Calculated properties

Task: estimate the r2SCAN+rVV10 result for the etch reaction GaF3(s) + 3 H2(g) → GaH3(g) + 3 HF(g) of GaF3 (bulk) [R-3c].
Answer: energy of the overall reaction per atom removed 4.88 eV

Task: estimate the r2SCAN with HSE06 band edges + a polaron self-interaction correction result for an Er atom occupying a Si lattice site in HfSiO4 [I41/amd] (at the chemical-potential limit giving the lowest formation energy, Δμ(Er) = -8.2 eV, Δμ(Si) = -7.1 eV (elemental references)) (remark: not converged with the cell's size; the guest's 4f shell is frozen; not checked against measurements).
Answer: E_form at the VBM (q = 0) 5.42 eV

Q: What does RPBE on rescaled PBEsol geometries give for a freestanding [0001]-oriented nanowire, 1.34 nm in diameter, of Co [P63/mmc] (periodic cell containing 54 atoms) (remark: a lower magnetic state may have been missed)?
A: The density of states at the Fermi level is 0.840 states/(eV atom).

Q: What does HSE06 give for interstitial Si near the interface of Si4O5N2 on Si(001) (1.2 Å into the Si from interface 1, bonded to 1 N + 1 O + 1 Si at charge +2, bonded to 1 N + 3 Si at charge 0) (remark: one site in one model; shallow levels aren't counted)?
A: The energetically favored charge state with E_F at the VBM of silicon is 2 e and the q(E_F = E_C), Si is 0.00 e.

Q: What does PBE0-D3(BJ)/SMD//B3LYP-D4 with no outer waters give for the aqueous conversion of [Cu(NH3)3(H2O)3]³⁺ (octahedral, singlet) to [Cu(NH3)3(H2O)3]³⁺ (octahedral, triplet) (remark: not checked against measurements)?
A: The standard Gibbs energy change (ΔG°, 25 °C) is -0.2 kJ mol⁻¹.

Task: estimate the r2SCAN result for an Ir atom occupying a Cu lattice site in cuprite Cu2O (remark: this charge state isn't settled).
Answer: nearest-neighbour Ir–O distance, charge state +1 2.02 Å, Ir displacement from the ideal lattice site, charge state +1 0.01 Å, nearest-neighbour Ir–O distance, charge state -2 2.05 Å and Ir displacement from the ideal lattice site, charge state -2 0.06 Å

Task: estimate the r2SCAN result for the C-O pair (interstitial C and interstitial O) in W [Im-3m] (108-site supercell, 2.51 Å apart, sharing 2 host neighbours, C beside 6 W, O beside 4 W) (remark: not checked against measurements; the interaction reaches far, so further shells and periodic images may matter).
Answer: binding energy (positive for attraction) 0.615 eV

Task: estimate the r2SCAN result for the (110) surface of BaZrO3 [Pm-3m] (cubic perovskite structure, 17.8 Å slab, with a stepped cut in a cell of 5.95 × 8.41 Å) (remark: may be a surface state).
Answer: E_vac − E_HOMO 6.19 eV

Task: estimate the r2SCAN on r2SCAN+rVV10 geometries result for intact adsorbed Hf(MeCp)2Me(OMe) on clean Ru(0001) (coverage = 0.63/nm2) (remark: partly dissociated, with a bond stretched by over 18%; at best metastable, as a reacted form is lower).
Answer: work function after adsorption 3.68 eV

Task: estimate the TASK result for gallium on the silicon site near the interface of SiO2 on polar-face Al0.25Ga0.75N (Al0.25Ga0.75N(0001) metal face/a-SiO2 interface 1, 3.7 Å into the SiO2, at a site bonded to 4 O) (remark: one site in one model; shallow levels aren't counted).
Answer: lowest-energy charge state over the entire Al0.25Ga0.75N bandgap -1 e

Task: estimate the optB88-vdW//rev-vdW-DF2 result for SiH2I adsorbed on Co/Si-terminated CoSi(100) precovered with 13.7 Si per nm² (1.17 nm² cell) (remark: the same calculation in rev-vdW-DF2 missed its lab check on clean surfaces).
Answer: formation energy relative to SiH4(g), HI(g) and H2(g) -1.72 eV and change in adsorption energy relative to the clean surface (positive = weaker binding) 0.82 eV

Task: estimate the binary-encounter-Bethe (BEB) theory on G0W0 levels//ωB97X-D3(BJ) result for gaseous SiOBr2 (name: dibromooxosilicon) (remark: not checked against measurements).
Answer: total electron-impact ionization cross section at 12 eV 0.116 Å², total electron-impact ionization cross section at 15 eV 1.68 Å², total electron-impact ionization cross section at 20 eV 4.67 Å², total electron-impact ionization cross section at 30 eV 8.54 Å², total electron-impact ionization cross section at 50 eV 11.6 Å² and total electron-impact ionization cross section at 70 eV 12.1 Å²

Q: What does r2SCAN on HSE06 geometries give for a Cd atom occupying a Ga lattice site in GaN (charge 0, spin 1/2, about Cs symmetry, nucleus: Ga with 4 N at 1.94 to 1.95 Å, 1.95 Å from the atom with the most spin)?
A: The ⁶⁹Ga quadrupole coupling constant is 9.39 MHz and the net unpaired spin inside the atomic Voronoi polyhedron is -0.003 electrons.

Q: What does a mean-field microkinetic model on RPBE//rev-vdW-DF2 (worse than guessing on published processes) give for thermal Mo(CO)6/SiHCl3/H2 ALD of MoSi2 on tetragonal MoSi2(110) with Mo/Si termination (doses: 10 Pa for 2 s then 100 Pa for 10 s then 100 Pa for 10 s, with 5 s purges) (remark: this model missed its lab check; growth from the precursor alone may be false; the model has no sink for the precursor's carbon, so any that stays limits growth; some by-products' volatility is assumed; no growth of MoSi2; that may be false, as this functional puts deposition too far uphill)?
A: The net Mo atom uptake per ALD cycle at 400 °C is -0.13 atoms/nm² and the net Si atom uptake per ALD cycle at 400 °C is -0.26 atoms/nm².

Task: estimate the LAK on r2SCAN geometries result for a Zn atom (bonded to 4 O and 1 H; to 5 O without the defect; 2.23 Å from the defect) at interstitial H (charge -1; as H on metal; nearest metals Ga at 1.6 Å, Zn at 2.2 Å, Zn at 2.8 Å, Ga at 2.9 Å and Ga at 3.0 Å) in amorphous oxide of Ga and Zn in the atomic ratio 5:1 (remark: such values missed their lab check; a learned potential made the glass; usually not the lowest form at this charge).
Answer: C_Q (e²qQ/h) of ⁶⁷Zn -27.2 MHz

Task: estimate the r2SCAN result for a Si atom occupying a La lattice site in hexagonal La2O3 [P-3m1] (overall spin moment 1 μB when the defect charge is 0, 0 μB when it is -1, metastable arrangement when it is -1) (remark: one charge is never the lowest (negative U); depends on the cell's size; from an extrapolated curve; such barriers missed their lab check, and real ones can be far lower).
Answer: classical barrier for electron capture at charge state 0 (configuration-coordinate diagram) 0.10 eV and Marcus activation energy for electron capture by the defect in charge state 0 0.10 eV